Simulation summary

1. CrFe2 (Fmmm), ε_biax = +1% in the (001) plane: DFT (PBEsol) density of states N(E) averaged over approximately EF ± 0.4 eV 0.989 states/eV per atom, largest local spin magnetic moment μ_spin 2.006 Bohr magnetons, E(ε) − E(0) 3.001 meV/atom, ⟨σ∥⟩ (tension positive) 4.340 GPa
2. AgCu2Ni3Sn2 (Cmmm), +1.6% (100) biaxial strain, out-of-plane dimension fixed: DFT (PBE) density of states N(E) averaged over approximately EF ± 0.4 eV 0.533 states/eV per atom, E(ε) − E(0) 6.212 meV/atom, ⟨σ∥⟩ (tension positive) 4.103 GPa
3. C2SiTa (P3m1): DFT (r2SCAN) density of states N(E) averaged over approximately EF ± 0.4 eV 0.329 states/eV per atom
4. Fe2MnNi8Pt (Pmm2): DFT (PBEsol) density of states N(E) averaged over approximately EF ± 0.4 eV 0.856 states/eV per atom, spin polarisation in the vicinity of the Fermi level -31.71 %, largest local spin magnetic moment μ_spin 3.219 Bohr magnetons
5. AgPd6AuSn4 (C2/m), +1% biaxial strain in the (001) plane: DFT (PBEsol) density of states N(E) averaged over approximately EF ± 0.4 eV 0.348 states/eV per atom, E(ε) − E(0) 1.213 meV/atom, ⟨σ∥⟩ (tension positive) 0.986 GPa
6. Al2La3O9Ti (P4/mmm): RPBE density of states N(E) averaged over approximately EF ± 0.4 eV 0.191 states/eV per atom, spin polarisation in the vicinity of the Fermi level 34.52 %, largest local spin magnetic moment μ_spin 0.394 Bohr magnetons
7. CrO4Sr2 (Fmmm): WC (remark: not the ground state) density of states N(E) averaged over approximately EF ± 0.4 eV 0.528 states/eV per atom, largest local spin magnetic moment μ_spin 1.669 Bohr magnetons
8. CoMgO4Sn2 (Pm): DFT (PBEsol) density of states N(E) averaged over approximately EF ± 0.4 eV 0.397 states/eV per atom, largest local spin magnetic moment μ_spin 2.046 Bohr magnetons
9. CGe2Si2Sn (P3m1): WC (remark: doubtful) density of states N(E) averaged over approximately EF ± 0.4 eV 0.137 states/eV per atom
10. Si8V3Zr (Cm): DFT (PBE) density of states N(E) averaged over approximately EF ± 0.4 eV 0.531 states/eV per atom
11. HgInO (Cmme): DFT-LDA density of states N(E) averaged over approximately EF ± 0.4 eV 0.356 states/eV per atom
12. Al3RuTi2 (I-4m2), ε_biax = +1.2% in the (001) plane: DFT (r2SCAN) density of states N(E) averaged over approximately EF ± 0.4 eV 0.489 states/eV per atom
13. SSnTe (P3m1), at 2 GPa: r2SCAN+rVV10 density of states N(E) averaged over approximately EF ± 0.4 eV 0.323 states/eV per atom
14. Zr3NbO8 (P4/mmm), at 4.5 GPa: PBE+rVV10L (remark: doubtful) density of states N(E) averaged over approximately EF ± 0.4 eV 0.273 states/eV per atom
15. cubic O3PbV (Pm-3m), ferromagnetic order: DFT (r2SCAN) density of states N(E) averaged over approximately EF ± 0.4 eV 0.326 states/eV per atom, spin polarisation in the vicinity of the Fermi level 97.57 %, largest local spin magnetic moment μ_spin 0.879 Bohr magnetons
16. Sn3C2Ge (P3m1): DFT (PBE) density of states N(E) averaged over approximately EF ± 0.4 eV 0.193 states/eV per atom
17. zeta phase FeZn13, ε_biax = +1.6% in the (001) plane: DFT (PBE) density of states N(E) averaged over approximately EF ± 0.4 eV 0.281 states/eV per atom
18. NbW2C3 (P63/mmc): rSCAN (remark: doubtful) density of states N(E) averaged over approximately EF ± 0.4 eV 0.288 states/eV per atom
19. KRu4O8 (I4/m): DFT (PBE) density of states N(E) averaged over approximately EF ± 0.4 eV 0.694 states/eV per atom
20. Bi2Te (P-3m1), ε_biax = -0.75% in the (0001) plane: PBE+D3 (remark: doubtful) density of states N(E) averaged over approximately EF ± 0.4 eV 0.527 states/eV per atom
21. B2Mn (P6/mmm): rSCAN density of states N(E) averaged over approximately EF ± 0.4 eV 0.108 states/eV per atom, largest local spin magnetic moment μ_spin 2.960 Bohr magnetons; vs expt.: ordered moment = 2.6 μB (for Mn, 77 K)
22. ordered Ta0.5Nb0.5N (P3m1): DFT (PBEsol) density of states N(E) averaged over approximately EF ± 0.4 eV 0.307 states/eV per atom
23. Fe5Si3 (P63/mcm), -3.6% (0001) biaxial strain, out-of-plane dimension fixed: DFT (PBEsol) density of states N(E) averaged over approximately EF ± 0.4 eV 0.877 states/eV per atom, spin polarisation in the vicinity of the Fermi level -16.60 %, largest local spin magnetic moment μ_spin 1.442 Bohr magnetons, E(ε) − E(0) 51.66 meV/atom, ⟨σ∥⟩ (tension positive) -22.67 GPa; vs expt.: unstrained Fe5Si3 (D8_8 (Mn5Si3 type), P63/mcm): ordered moment = 1.55 μB (for Fe, 0 K, 6g site)
24. ordered IrPdGe0.25Si1.75 (Pm), shear strain of +4.5% between the [010] and [001] directions: DFT (r2SCAN) density of states N(E) averaged over approximately EF ± 0.4 eV 0.214 states/eV per atom, E(ε) − E(0) 7.674 meV/atom, τ_shear 3.683 GPa
25. O8TiV3 (P2/m), ε_biax = +1% in the (001) plane: DFT (PBEsol) density of states N(E) averaged over approximately EF ± 0.4 eV 0.491 states/eV per atom, spin polarisation in the vicinity of the Fermi level 81.20 %, largest local spin magnetic moment μ_spin 1.141 Bohr magnetons, E(ε) − E(0) 1.808 meV/atom, ⟨σ∥⟩ (tension positive) 3.125 GPa
26. Co3NiSi8 (Cmmm), +2% uniaxial strain along [010]: DFT (r2SCAN) density of states N(E) averaged over approximately EF ± 0.4 eV 0.244 states/eV per atom, E(ε) − E(0) 2.126 meV/atom, uniaxial stress σ (positive in tension) 2.812 GPa
27. MoReS3Se (Pm), ε_biax = +3% in the (001) plane: DFT-LDA density of states N(E) averaged over approximately EF ± 0.4 eV 0.458 states/eV per atom
28. Cd3Cu5O8 (Imm2): PBE+D3(BJ) density of states N(E) averaged over approximately EF ± 0.4 eV 0.372 states/eV per atom, spin polarisation in the vicinity of the Fermi level 5.61 %, largest local spin magnetic moment μ_spin 0.285 Bohr magnetons
29. Ag2Cu8TaY (R3m), +2% (0001) biaxial strain, out-of-plane dimension fixed: DFT (PBE) density of states N(E) averaged over approximately EF ± 0.4 eV 0.469 states/eV per atom, E(ε) − E(0) 10.04 meV/atom, ⟨σ∥⟩ (tension positive) 5.397 GPa
30. C36 Laves phase Co2Ti, +2% strain along the [0001] axis, no transverse cell relaxation: DFT (PBEsol) density of states N(E) averaged over approximately EF ± 0.4 eV 1.417 states/eV per atom, spin polarisation in the vicinity of the Fermi level -12.32 %, largest local spin magnetic moment μ_spin 0.485 Bohr magnetons, E(ε) − E(0) 5.573 meV/atom, uniaxial stress σ (positive in tension) 7.339 GPa
31. AuCoSn2 (P3m1): optB88-vdW density of states N(E) averaged over approximately EF ± 0.4 eV 0.673 states/eV per atom
32. CoGe4Ni (P4/nmm), at the lattice parameters of CoNiSi4: WC density of states N(E) averaged over approximately EF ± 0.4 eV 0.264 states/eV per atom